DFT results

crystal; space group; case; theory; remark; (0/1−) CTL above the VBM [eV]; (0/1−) CTL below the CBM [eV]; (1−/2−) CTL above the VBM [eV]; (1−/2−) CTL below the CBM [eV]
ordered Ga0.125Al0.875N; Cm; Bi on the Ga site (Bi_Ga), alloy with ordered site occupancies; HSE06; "spin-orbit coupling matters here, and is left out; a charge may not be stable; the host's gap may be too narrow"; 4.74; 0.49; 4.94; 0.29